DFT results

Q: What does r2SCAN+D4 give for In2Se2S3 (space group C2/m) (remark: doubtful: it includes the strain energy of another functional's geometry)?
A: The In$_{2}$Se$_{5}$–In$_{2}$S$_{5}$ mixing energy (C2/m endmembers as reference) is -7.489 meV per atom.